Computed values

HoPd2Cu2In in Imm2, no spin
functional: r2SCAN
atomic volume: 17 A^3/atom